DFT results

The reaction B (second layer) + Ge (top layer) → B (top layer) + Ge (second layer) (direct exchange between the top two layers; the two bonded atoms swap places directly, with no adatom or vacancy to help) on clean Ge(001)-2×1 (2.56 nm² cell) was studied in r2SCAN+rVV10 (remark: not checked against measurements; a bare dimer is flat rather than buckled in some state), where its reaction energy (negative = exothermic) equals 0.21 eV and its reaction energy for forming the product at the most favorable site found equals 0.06 eV.
The reaction O-H* + SiMe2(NMe2)2 → O-SiMe2(NMe2)* + HNMe2 (SiMe2(NMe2)2 = bis(dimethylamino)dimethylsilane) on a-Al₂O₃ slab with 7.2 surface OH per nm² (1.11 nm² supercell) was studied in rev-vdW-DF2//r2SCAN+rVV10 (remark: not checked against measurements; one patch of a glass that a learned potential made; the slab has a lower form), where its overall reaction energy, separated reactants to separated products equals -0.90 eV.
An O atom (bonded to 3 In; 3.19 Å from the defect) at interstitial H (charge -1; as H on metal; nearest metals Zn at 1.7 Å, In at 2.2 Å, In at 2.2 Å, Ga at 2.9 Å and In at 3.3 Å) in InGaZnO₄ in a low-density amorphous state at 4.75 g/cm³ was studied in HSE06 on r2SCAN geometries (remark: such values missed their lab check; a learned potential made the glass; usually not the lowest form at this charge; includes a lasting rearrangement of the glass), where its C_Q(¹⁷O) equals 4.47 MHz.
The reaction O-H* + WF6 → O-WF5* + HF on methylated amorphous SiO₂ with 2.8 Si-CH₃/nm² and 1.4 OH/nm² (model of SiOCH) (1.45 nm² supercell) was studied in r2SCAN+rVV10 (remark: one patch of a glass that a learned potential made; the slab may have a lower form), where its H–F separation at the saddle point for the bond that forms equals 1.06 Å, its W–O separation at the saddle point for the bond that forms equals 2.02 Å, its d_TS(O–H) of the bond cleaved in the reaction equals 1.31 Å, its d_TS(W–F) of the bond cleaved in the reaction equals 2.22 Å, its lower limit of the transition-state imaginary frequency equals 253 cm-1 and its zero-point energy difference between the transition state and the separated reactants equals -0.02 eV.
holmium-doped Hf₀.₅Zr₀.₅O₂, monoclinic P21/c polymorph, 6.25% cation-site substitution, 1.56% of O sites vacant as compensation (zero external stress, random alloy modelled by one Hf₁₅Zr₁₅Ho₂O₆₃ SQS) was studied in r2SCAN+rVV10, where its average Born effective charge of Ho equals 3.89 e, its average Born effective charge of Hf equals 5.14 e, its average Born effective charge of Zr equals 5.23 e and its average Born effective charge of O equals -2.59 e.
gaseous Mo(O)H⁺ (triplet, cation of: hydridooxomolybdenum) was studied in ωB97X-D3(BJ), where its ZPE correction equals 0.228 eV.
TiO₂ anatase (P41212 film in (001) orientation, strained +3% along both in-plane directions) was studied in DFT (PBEsol) (remark: not checked against measurements), where its theoretical bandgap energy equals 2.0 eV.
The reaction B2H6 → B2H5* + H* (opening one of the surface's Si-Si bonds) on H-passivated Si(100)-2×1 with each dimer atom bonded to one H (1.18 nm² supercell) was studied in rev-vdW-DF2//r2SCAN+rVV10 (remark: r2SCAN+rVV10 missed its lab check on barriers; a lower path may exist), where its E_TS − E_IS, with the adsorbed state as initial state (IS) equals 2.83 eV and its saddle-point energy relative to the isolated reactants equals 2.63 eV.
Within r2SCAN+rVV10//rev-vdW-DF2, the sublimation Al2(C4H7O3)2(Me)4(s) → Al2(C4H7O3)2(Me)4(g) (C4H7O3 has SMILES COC(=O)C(C)[O-]) (molecular crystal, sp. gr. P21/c, Z(primitive) = 2, assumed isotypic with the Ga analogue) (remark: the same calculation in rev-vdW-DF2 missed its lab check on differences between like compounds) is found to have a static energy of sublimation ΔE_sub, phonons and molecular vibrations excluded of 157.2 kJ/mol and an enthalpy of sublimation at 298 K of 150.3 kJ/mol.
Within hybrid DFT (HSE06), an interstitial H atom next to a C vacancy defect in 3C-CSi (3C polytype, charge 0, spin 1/2, about C2v symmetry, nucleus: Si with 3 C at 1.88 to 1.97 Å, 3.18 Å from the atom with the most spin, mean of 2 alike) (remark: the isotropic part lacks core polarization) is found to have a ²⁹Si isotropic hyperfine coupling constant of 8.89 MHz and an anisotropic part b of the silicon-29 hyperfine interaction (where A∥ = a + 2b) of 1.15 MHz.
Within RPBE//rev-vdW-DF2, the reaction cyclo[CH2CH2CHCHCH]* → CpH* + H* on Al/Co-terminated CoAl(110) (remark: not checked against measurements) is found to have a reaction energy for separately adsorbed reactants and products of -0.54 eV.
Within rev-vdW-DF2 on r2SCAN+rVV10 geometries, the reaction Al-N + NH3 → Al-NH2 + H-N of one molecule with one Al-N bond in amorphous AlN (at one 2.06 Å bond picked for a low transition state, with the attacked Al bonded to 5 N, and the leaving N to 4 Al at angles of 99°, 116° and 137° to the bond) (remark: the same calculation in r2SCAN+rVV10 missed its lab check on reaction energies; a learned potential made the glass; other bonds change too; the search is unsure in glasses with a metal) is found to have a Δ_rE relative to the infinitely separated molecule and glass, negative if exoergic of 0.58 eV.
Within DFT (r2SCAN), charge-compensated Er-doped tetragonal ZrO₂ (P42/nmc) with Er on 12.5% of cation sites and vacancies on 3.12% of O sites (zero external stress, random alloy modelled by one Zr₂₈Er₄O₆₂ SQS) (remark: not checked against measurements) is found to have an ε_∞ (mean) of 4.94.
zinc at a Σ5 (001) twist grain boundary in face-centered cubic copper (replacing Cu, 3.13 solute atoms per nm²) was studied in DFT (r2SCAN), where its nearest-neighbour Zn–Cu spacing (minimum) equals 2.62 Å, its Bader charge of the Zn solute equals 0.27 e and its change in grain boundary normal expansion with respect to the clean boundary equals 0.05 Å.
the aqueous cleavage of the Si-O bond of SiF2-O in the ring SiF2O(SiH2O)3 (a cluster model of SiO2) by HF with H3O⁺ (explicit solvation by 3 extra waters, 1 molar etchant in preassociated form, associative channel) was studied in ωB97M-V/C-PCM//B3LYP-D4 (remark: this method missed its lab check), where its maximum Gibbs energy rise from the reactants or any minimum to a later transition state at 25 °C equals 74.4 kJ/mol and its log10 of the Eyring rate constant per bond (s⁻¹) at 25 °C and 1 M preassociated etchant equals -0.2.
the reaction Cu(dmap)2* → Cu(CH3N(CH3)CH2CH(CH2)O)(dmap)* + H* on Al-terminated θ-CuAl2(001) (dmap: 1-dimethylamino-2-propoxide) was studied in rev-vdW-DF2 (remark: this method missed its lab check), where its E_TS − E_IS, with the adsorbed reactant as initial state equals 1.60 eV and its apparent activation energy relative to the gas-phase reactant equals -2.99 eV.
Within PBE0-D3(BJ)//ωB97X-D3(BJ), the gas-phase dissociation EtCHO → CH2CH2CHO + H (parent molecule: propanal) (remark: not checked against measurements) is found to have a BDE(0 K) of 4.15 eV.
the reactant complex of the gas-phase ligand exchange Pt(MeCp)(CH3)3 + AlCl3 → Pt(CH3)3Cl + Al(MeCp)Cl2 (spin singlet) was studied in ωB97X-D3(BJ), where its entropy change from the isolated reactants at 298 K and 1 bar equals -179.7 J/(mol K) and its net charge of the first reactant fragment from Hirshfeld population analysis equals 0.35 e.
Bis(cyclopentadienyl)ruthenium adsorbed on a full inhibitor layer of butanal (bound by butanal → C4H7O* + ½ H2; 5.6 per nm²), less one molecule per cell, on clean TiN(100) (1.78 nm² supercell) was studied in optB88-vdW//r2SCAN+rVV10 (remark: not checked against measurements), where its molecular ΔE_ads (negative for binding) equals -0.76 eV.
the reaction N(CH3)2* → CH3NCH2* + H* on Si-terminated HfSi(210) (axes b < c < a) was studied in harmonic transition-state theory on RPBE//rev-vdW-DF2, where its log10 of the rate constant of the forward reaction in s⁻¹ at 200 °C equals 0.9, its log10 of the rate constant of the forward reaction in s⁻¹ at 300 °C equals 2.8, its log10 of the rate constant of the forward reaction in s⁻¹ at 400 °C equals 4.2 and its log10 k_b (s⁻¹ per site, unit coverages) at 300 °C equals 9.1.
Within PBEsol + Kubo-Greenwood, randomly placed Ta vacancies in SiTa₂ (space group #140) (9% of Ta sites, equivalent to 6.2 per 100 total lattice sites, no thermal vibrations, isotropic average) (remark: not checked against measurements; spin-orbit coupling, which is left out, would probably raise it) is found to have a ρ_0 of 130 uOhm cm and a residual resistivity per unit defect concentration of 21 μΩ cm per % of sites.
Within DLPNO-CCSD(T)/CBS//B3LYP-D4 plus ωB97M-V/SMD solvation, the aqueous cleavage of the Si-O bond of Si(OH)3-OH by two HF (3 further explicit waters, etchant at 1 mol/L, its parts already together, an alternative to the lowest path found, associative path) (remark: this method missed its lab check) is found to have a maximum Gibbs energy rise from the reactants or any minimum to a later transition state at 25 °C of 69.3 kJ/mol.
A substitutional Mo impurity at the Al site in AlRu (space group #221) (chemical-potential range limited by precipitation of the pure elements or by vacancies forming spontaneously, without other compounds as competing phases) was studied in DFT (r2SCAN) (remark: not checked against measurements), where its E_sol(Mo), Ru-rich, μ_Mo = E_bulk(Mo) equals -0.85 eV and its E_sol(Mo), Al-rich, μ_Mo = E_bulk(Mo) equals 0.57 eV.
Within rev-vdW-DF2, the dissociation of adsorbed RuHOF₃ into adsorbed RuOF₃ and H on Ru(0001) (remark: this method missed its lab check; further bonds break past the saddle) is found to have an E_TS − E_IS, with the adsorbed reactant as initial state of 0.42 eV.
Within B2GP-PLYP-D3(BJ)//ωB97X-D3(BJ), the EI fragmentation IrCl₂(NH₂) + e⁻ → [NH₂]⁺ + IrCl₂ + 2e⁻ (gas phase) (remark: not checked against measurements) is found to have an E_th (thermochemical, 0 K) of 13.94 eV.
A Zn atom (neighbours O at 1.91, 1.94, 1.96 and 2.02 Å; nearest metal Zn at 2.91 Å; 3.95 Å from the defect) at interstitial H (charge 0; as H on metal; nearest metals Zn at 1.7 Å, Zn at 1.7 Å, Zn at 2.6 Å, Zn at 3.3 Å and Ga at 3.4 Å) in amorphous In-Ga-Zn-O (In:Ga:Zn = 1:3:6) was studied in HSE06 on r2SCAN geometries (remark: a learned potential made the glass; the structure isn't a minimum in HSE06; the isotropic part lacks core polarization; this form is never the stable one in HSE06), where its a_iso(⁶⁷Zn) equals -20.5 MHz, its ⁶⁷Zn hyperfine principal value (smallest in magnitude) equals -16.9 MHz, its ⁶⁷Zn hyperfine coupling A_yy (intermediate-magnitude principal value) equals -20.5 MHz and its largest-magnitude principal value of the ⁶⁷Zn hyperfine tensor equals -24.0 MHz.
The initial uptake of bis(ethylbenzene)molybdenum with no inhibitor on bare Mo(110) as against amorphous SiO₂ with 4.1 × 10¹⁴ OH/cm² (P_prec = 10 Pa) was studied in transition-state theory on rev-vdW-DF2//r2SCAN+rVV10 (no better than guessing on published processes) (remark: this method missed its lab check on sticking probabilities; first steps on ideal surfaces, not a film's selectivity; one patch of a glass that a learned potential made; the limits are for a further step that takes 1 s or no time; the slab has a lower form; this approach missed its lab check on selectivity; uptake on Mo(110) may be too high; uptake on SiO2 is rough), where its lower bound on log10 of the ratio of uptake rates, Mo(110) to SiO₂, at 150 °C equals 6.5, its lower bound on log10 of the ratio of uptake rates, Mo(110) to SiO₂, at 250 °C equals 6.4, its lower bound on log10 of the ratio of uptake rates, Mo(110) to SiO₂, at 350 °C equals 6.3, its upper limit of the log10 uptake-rate ratio Mo(110)/SiO₂ at 150 °C equals 8.9, its upper limit of the log10 uptake-rate ratio Mo(110)/SiO₂ at 250 °C equals 10.9 and its upper limit of the log10 uptake-rate ratio Mo(110)/SiO₂ at 350 °C equals 12.3.
lattice diffusion of O in Rh was studied in r2SCAN+rVV10 (remark: the same calculation in r2SCAN missed its lab check), where its energy difference between substitutional O and the most stable state of O there equals 0.31 eV and its energy of O in the interstitial position above its ground-state configuration there equals 0.00 eV.
Within DFT (r2SCAN), the (111) intrinsic stacking fault in a random fcc Al₀.₆₆₇Zn₀.₃₃₃ alloy (neglecting segregation) (remark: rough) is found to have an out-of-plane expansion at the fault of 0.06 Å.
Within ωB97X-D3(BJ), gaseous AlH2Cl⁻ (doublet, anion of: chlorodihydridoaluminium) is found to have a harmonic frequency 1 of 6 (lowest to highest) of 390 cm-1, a harmonic frequency 2 of 6 (lowest to highest) of 517 cm-1, a harmonic frequency 3 of 6 (lowest to highest) of 618 cm-1, a harmonic frequency 4 of 6 (lowest to highest) of 747 cm-1, a harmonic frequency 5 of 6 (lowest to highest) of 1717 cm-1 and a harmonic frequency 6 of 6 (lowest to highest) of 1721 cm-1.
the SiF₄ adsorption complex on clean Ni(111) (not dissociated, surface concentration 1.20E14 cm-2) was studied in r2SCAN+rVV10, where its minimum nonbonded F(ads)···Ni(surf) distance equals 2.99 Å and its largest change in Si-F bond length on adsorption equals 0.004 Å.
Al-doped rutile TiO₂ with 2 Al replacing Ti and 1 O vacancy per 8 formula units (most stable candidate in the search, +2% biaxially strained (110) layer with monoclinic Cm symmetry) was studied in DFT (PBEsol) (remark: not checked against measurements), where its strain-induced energy change ΔE from the zero-stress state equals 33.8 meV per formula unit and its mean in-plane stress (positive for tension) equals 8.1 GPa.